DFT results

With r2SCAN, we obtain for a Ge–Ca defect pair (Ge_Zr–Ca_Zr) in monoclinic ZrO2 (charge -2) (remark: such values missed their lab check, which had only other elements) a Zr 3d XPS binding energy shift from the pristine host (initial-state approximation, one atom 2.9 Å away from the defect center) of -0.62 eV and a Zr 3d XPS binding energy shift from the pristine host (initial-state approximation, one atom 3.0 Å away from the defect center) of -0.35 eV.